Calculated properties

r2SCAN+rVV10 on r2SCAN geometries gives one impact of a neutral 50 eV Ar atom on (100)-oriented Si slab with a 2×1 reconstruction and every dimer atom singly terminated by Cl (incident along the normal, aimed at a point 0.1 Å from the highest atom, which is Cl, on a line that passes 0.10 Å from Cl 1.9 Å above the top and 0.67 Å from Si at the top, slab at 0 K) (remark: not checked against measurements; one trajectory, not a mean) a lasting energy change (of the relaxed slab and whatever left it, at rest, over the untouched slab and the free projectile) of 9.68 eV.